Simulation summary

A 2D sheet of manganese cobalt nickel selenide MnCoNiSe3 (P2_1/m) (2 layers) was studied in r2SCAN (remark: doubtful), where its work function equals 5.16 eV.

A (1 1 0)-oriented surface of ScVFe2 intermetallic (P4/mmm) (10.3 Å film) was studied in r2SCAN (remark: doubtful: a missing or small moment may come from starting with too little spin, or none), where its work function equals 4.09 eV.

A thin (0001)-oriented layer of iridium zinc germanide IrZn2Ge (about 8 Å thick (on the ordered crystal's own axes), with Cu for the outermost Zn) was studied in TASK, where its work function equals 4.08 eV.

Within PBEsol, a (1 1 0)-oriented surface of WRhPt intermetallic (Imm2) (8.9 Å film) is found to have a work function of 5.22 eV.

Within mBEEF, a (1 0 0)-oriented surface of ZrMnPt2 intermetallic (I4/mmm) (12.0 Å film) is found to have a work function of 4.21 eV.

The (100) surface of TaNb2C3 (P4/nmm) (7.9 Å film) was studied in optB88-vdW, where its work function equals 4.16 eV.

A (1 1 0)-oriented surface of Pt4Pd5Zn4 intermetallic (I4/m) (20.5 Å film) was studied in r2SCAN, where its work function equals 4.95 eV.

A (0 0 1)-oriented surface of lead telluride Pb8Te (I4/mmm) (5.0 Å film) was studied in r2SCAN (remark: doubtful), where its work function equals 3.67 eV.

A (1 1 0)-oriented surface of Rh8Cu intermetallic (I4/mmm) (11.3 Å film) was studied in BLYP, where its work function equals 4.59 eV.

Within PBEsol+U, a (0 0 1)-oriented surface of sodium copper trifluoride (Pnma) (5.4 Å film) (remark: doubtful: the run may have ended in a false, metastable or unconverged electronic or spin state) is found to have a work function of 5.82 eV.

Within PBEsol, a (1 1 0)-oriented surface of AgIn4 intermetallic (I4/mmm) (9.3 Å film) is found to have a work function of 4.06 eV.

Within r2SCAN, the (101) surface of Nb5Te4 (I4/m) (6.8 Å film) is found to have a work function of 3.96 eV.

A (1 0 0)-oriented surface of barium magnesium aluminum silicide BaMgAl2Si (Imm2) (9.0 Å film) was studied in SCAN+rVV10, where its work function equals 3.11 eV.

Within PBEsol, I(Se) (next to 1 Hf and 2 Ti) in a sheet of hafnium titanium vanadium selenide HfTi2VSe8 (1 in 16) (remark: doubtful) is found to have a work function of 5.27 eV.

Within mBEEF, a (1 0 0)-oriented surface of Sc2ZrAl5 intermetallic (I4/mmm) (10.2 Å film) is found to have a work function of 3.91 eV.

Within r2SCAN, a (1 1 0)-oriented surface of Ru4Pt3 intermetallic (I4/mmm) (9.5 Å film) is found to have a work function of 5.17 eV.

Within r²SCAN+SOC, a (10-10)-oriented surface of YGa3Al2 intermetallic (P-3m1) (11.7 Å film) is found to have a work function of 4.24 eV.

The (100) surface of PdAu4In (C2/m) (17.4 Å film) was studied in r2SCAN, where its work function equals 4.92 eV.

Within r2SCAN, a thin (10-10)-oriented layer of LaRuZn intermetallic (about 12 Å thick (on the ordered crystal's own axes), with Nd for the outermost La) is found to have a work function of 2.86 eV.

A thin (010)-oriented layer of strontium gold silver germanide SrAu2AgGe (about 9 Å thick ({100} on the underlying tetragonal axes), with Si for the outermost Ge) was studied in r2SCAN, where its work function equals 3.56 eV.

Within HSE06, a thin (100)-oriented layer of scandium selenide Sc2Se (about 7 Å thick, with In for the outermost Sc) (remark: doubtful) is found to have a work function of 4.41 eV.

A (11-20) film of YAu2In (about 9 Å thick (on the ordered crystal's own axes), with Pt for the outermost Au) was studied in LDA, where its work function equals 4.21 eV.

Within HSE06, the (100) surface of CaFePN (P4/nmm) (3.6 Å film) (remark: doubtful) is found to have a work function of 3.30 eV.

Within PBEsol, the (010) surface of CrCo5 (Amm2) (7.4 Å film) (remark: doubtful) is found to have a work function of 4.45 eV.

Within r2SCAN, a sheet of NbMo2SSe5 is found to have a work function of 5.60 eV.

Within HSE06, the (001) surface of ScNi8P2 (C2/m) (20.2 Å film) is found to have a work function of 4.53 eV.

The (010) surface of Ag5Al (Cmmm) (6.0 Å film) was studied in HSE06 (remark: doubtful), where its work function equals 4.23 eV.

Within HISS+SOC, a (11-20)-oriented surface of tantalum niobium vanadium carbide TaNb2VC2 (P3m1) (7.7 Å film) (remark: doubtful) is found to have a work function of 3.37 eV.

Within r²SCAN+rVV10, a (11-20)-oriented surface of Ti2CSb (R-3m) (8.0 Å film) is found to have a work function of 4.10 eV.

Experimentally, CeC2 (I4/mmm) has a work function of 2.49 eV. A (1 1 0)-oriented surface of tetragonal cerium dicarbide (15.7 Å film) was studied in r2SCAN, where its work function equals 2.48 eV.

V(Ni)^0 in a sheet of NiTeS (36-atom cell) was studied in r2SCAN (remark: doubtful), where its work function equals 4.45 eV.

Within PBEsol, a thin (001)-oriented layer of Hf2Ta3 intermetallic (about 9 Å thick ({433} on the underlying cubic axes), with Sc for the outermost Hf) is found to have a work function of 3.25 eV.